Simulation summary

A (0 0 1)-oriented surface of platinum silicide (PtSi) (Pnma) (outer planes as cut: Si/Pt/Pt/Si at depths of 0.0/0.7/1.3/2.0 Å, axes: 5.7 × 3.6 × 6.0 Å) was studied in optB88-vdW//rev-vdW-DF2 (remark: not checked against measurements), where its γ_surf equals 1.51 J m-2.
dissociative electron attachment to gas-phase CoH2F yielding H⁻ and CoHF was studied in PBE0-D3(BJ)//ωB97X-D3(BJ) (remark: not checked against measurements; a ground state's spin is unsure; a species has a lower, rearranged form), where its thermochemical threshold at 0 K equals -0.16 eV.